DFT results

A surface Rh atom (bonded to 9 Rh, and to C of the adsorbate; 0.1 Å above the adsorbate-free surface's top heavy atom; one of 2 alike) beside intact adsorbed CpH on bare Rh(111) (coverage 1.01 per nm²) was studied in r2SCAN+rVV10, where its shortest bond length Rh-Rh equals 2.67 Å, its longest bond length Rh-Rh equals 2.75 Å and its bond length Rh-C (to the adsorbate) equals 2.13 Å.